HSE06 (partly with r²SCAN force constants) + T-matrix and Boltzmann transport run on 4H-SiC, Be_C, 4H polytype, quasi-cubic (k) C site, charge +4, Be relaxed off the site, like an interstitial beside a vacancy, no free-carrier scattering, averaged over directions (remark: the same calculation in r2SCAN missed its lab check on dopants that give free carriers; the defect's scattering is probably a little low; from a small supercell, whose images affect the defect strongly) finished: lattice heat conductivity for 1 × 10¹⁷ defects per cubic centimetre at 300 K = 469 W/mK, lattice thermal conductivity κ_L (300 K, 1e18 defects/cm³) = 453 W/mK, κ_L at 300 K with 1 × 10¹⁹ defects/cm³ = 363 W/mK, lattice thermal conductivity κ_L (300 K, 1e20 defects/cm³) = 198 W/mK